Calculated properties

Calculations on Ba3NiN2O [P4/mmm] with HSE yield a theoretical maximum gap around the Fermi energy of 1.465 eV, a theoretical energy separation between the highest filled and lowest empty states of 1.465 eV and a max. atomic spin moment m_s of 1.182 μ_B.

Calculations on CdInPS [R3m, No. 160] with HSE03 yield a theoretical minimum vertical band gap of 1.369 eV.

With r²SCAN, we obtain for the Mo₆Ni₇ (101̄1) surface [R3̄m, No. 166] (12.1 Å thick) a specific surface energy of 3.0 J m-2.

With HSE, we obtain for the LaBiO₄ (001) surface [C2/c, No. 15] (6.2 Å thick) a CBM depth below vacuum of 4.1 eV.